First-principles data

CrCo3 in Pmmn by MACE-MPA-0 (machine-learned potential) → lowest optical-branch frequency at the BZ center (negative for an imaginary mode) 141.1 cm^-1
CdZrN2 (cadmium zirconium nitride) in P3m1, No. 156 by PET-MAD-S 1.6 (machine-learned potential) → lowest optical-branch frequency at the BZ center (negative for an imaginary mode) 72.58 cm^-1